crystal; symmetry; case; functional; remark; result
sapphire (alumina); -; Cl-H pair (Cl_O–H_i); DFT-HSE06; the host may rearrange around Cl_O(-1); binding energy E_b (energy cost of separating the pair) for n-type limit, E_F = E_c 0.21 eV
YAgSe2; P212121; (001) surface, ending in Se over YAg, Se and Se, from the bulk band edges; DFT-HSE06; -; E_vac − E_VBM 6.34 eV
Cs2U2O7; C2/m; (010) surface, ending in Cs2U2O7 over Cs2U2O7, from the bulk band edges; DFT-r2SCAN; -; electron affinity (EA) 2.64 eV
CdCu2SiSe2S2 (2 0 1); #5; top layer S, then Si, from the bulk band edges; DFT-r2SCAN; -; electron affinity (EA) 4.28 eV
hafnon (hafnium silicate); -; La-vacancy pair (LaHf–VO); DFT-HSE06; -; "binding energy E_b (energy cost of separating the pair) for (La_Hf–V_O)^•• from La_Hf^× + V_O^•• 0.97 eV; binding energy E_b (energy cost of separating the pair) for (La_Hf–V_O)^• from La_Hf′ + V_O^•• 1.35 eV; binding energy E_b (energy cost of separating the pair) for (La_Hf–V_O)′ from La_Hf′ + V_O^× 0.64 eV; binding energy E_b (energy cost of separating the pair) for (La_Hf–V_O)′′ from La_Hf′ + V_O′ 0.44 eV; binding energy E_b (energy cost of separating the pair) for (La_Hf–V_O)′′′ from La_Hf′ + V_O′′ -0.49 eV"
BeCu2SiS4 (1 0 1); #121; top layer half a plane of Be, then S, from the bulk band edges; DFT-r2SCAN; -; E_vac − E_VBM 5.70 eV
VPdSe4; #12; -; r2SCAN+rVV10; -; calculated VBM–CBM gap 0.00 eV
CdCu2GeTeSe3 (2 0 -1); #8; top layer Te, then 2 Cu; r2SCAN+rVV10; -; work function φ 5.45 eV